[DSH] coesite (SiO2): computed band gap = 10.15 eV [observed: SiO2 (quartz, P3121): band gap 9.0 eV (approximate)]
[PET-OMat-S (machine-learned potential)] MgMoF6 in P6_3/mmc: volume = 14.2 Å³ per atom